1. surface reaction BHN(C(CH3)(NCH3))(CH3)(ads) → Me-amd(ads) + BH(ads) on Ir(111), Me-amd: N,N'-dimethylacetamidinate: rev-vdW-DF2 B-N separation at the saddle point for the dissociating bond 2.09 Å, absolute value of the transition-state imaginary frequency, frozen slab 296 cm^-1, q_Bader(ads) at the TS 0.14 e, zero-point energy contribution to the forward activation barrier 0.02 eV